Simulation summary

At the DFT (r2SCAN) level, Bi2O2S (I4/mmm) (remark: has imaginary modes; without LO-TO splitting) shows a highest zone-center phonon of 457 cm-1.
At the DFT (r2SCAN) level, Be2Ge2As3P (C2) (at 300 K) shows a lattice thermal conductivity of 41 W/(m K), an isotopically pure lattice thermal conductivity of 45 W/(m K), a lattice thermal conductivity in 100 nm grains of 12 W/(m K), a lattice thermal diffusivity of 23 mm²/s, an isochoric heat capacity of 1.81 MJ/(m³ K) and a heat capacity weighted anharmonic linewidth percent of frequency of 0.29.